First-principles data

Calculations on Ti5Mn4Bi4 [R3m, #160] with GGA-PBE yield a formation enthalpy of 0.10 eV/atom. With GGA-PBE, we obtain for YFe2B2 [I4/mmm, #139] a formation enthalpy of -0.44 eV/atom.